Computed values

[binary-encounter-Bethe (BEB) theory on G0W0 levels//ωB97X-D3(BJ)] gaseous Mo(OH)4, name: tetrahydroxomolybdenum (remark: not checked against measurements): ionization rate constant K_iz for Maxwellian electrons at T_e = 2 eV = 3.8e-16 m³/s, ionization rate constant K_iz for Maxwellian electrons at T_e = 3 eV = 2.8e-15 m³/s, ionization rate constant K_iz for Maxwellian electrons at T_e = 5 eV = 1.7e-14 m³/s, ionization rate constant K_iz for Maxwellian electrons at T_e = 10 eV = 8.9e-14 m³/s